Computed values

Al3NiPdRhZr3 [P-6]
functional: DFT (r2SCAN)
R at λ = 450 nm: 53 %
R at λ = 550 nm: 59 %
R at λ = 633 nm: 57 %
R at λ = 650 nm: 56 %

Y2CuGa intermetallic [P4/mmm]
functional: DFT (r2SCAN)
R at λ = 450 nm: 49 %
R at λ = 550 nm: 50 %
R at λ = 633 nm: 55 %
R at λ = 650 nm: 56 %

Th4Si2AsSe [I4/mmm]
functional: r²SCAN+rVV10
R at λ = 450 nm: 40 %
R at λ = 550 nm: 38 %
R at λ = 633 nm: 39 %
R at λ = 650 nm: 39 %

magnesium nickel phosphide MgNiP [P-62m]
functional: DFT (r2SCAN)
R at λ = 450 nm: 41 %
R at λ = 550 nm: 39 %
R at λ = 633 nm: 31 %
R at λ = 650 nm: 30 %

ScCuGa5 intermetallic [P4/mmm]
functional: DFT (r2SCAN)
R at λ = 450 nm: 67 %
R at λ = 550 nm: 66 %
R at λ = 633 nm: 66 %
R at λ = 650 nm: 65 %

yttrium platinum copper silicide YPtCuSi2 [P4/nmm]
functional: DFT (r2SCAN)
R at λ = 450 nm: 42 %
R at λ = 550 nm: 44 %
R at λ = 633 nm: 47 %
R at λ = 650 nm: 47 %

calcium magnesium iridium germanide Ca2MgIr3Ge4 [P-4m2]
functional: DFT (r2SCAN)
R at λ = 450 nm: 46 %
R at λ = 550 nm: 49 %
R at λ = 633 nm: 63 %
R at λ = 650 nm: 66 %

TiPd5Al intermetallic [P4/mmm]
functional: DFT (r2SCAN)
R at λ = 450 nm: 69 %
R at λ = 550 nm: 66 %
R at λ = 633 nm: 61 %
R at λ = 650 nm: 61 %

Au8Zn intermetallic [I4/mmm]
functional: DFT (r2SCAN)
R at λ = 450 nm: 39 %
R at λ = 550 nm: 72 %
R at λ = 633 nm: 88 %
R at λ = 650 nm: 89 %

LaRuGa intermetallic [C2/m]
functional: DFT (r2SCAN)
R at λ = 450 nm: 47 %
R at λ = 550 nm: 49 %
R at λ = 633 nm: 49 %
R at λ = 650 nm: 49 %

Sc2MgIn2 intermetallic [P4/mbm]
functional: DFT (r2SCAN)
R at λ = 450 nm: 46 %
R at λ = 550 nm: 50 %
R at λ = 633 nm: 55 %
R at λ = 650 nm: 56 %

YMgPd2Ga2 intermetallic [P-3m1]
functional: DFT (r2SCAN)
R at λ = 450 nm: 36 %
R at λ = 550 nm: 64 %
R at λ = 633 nm: 77 %
R at λ = 650 nm: 77 %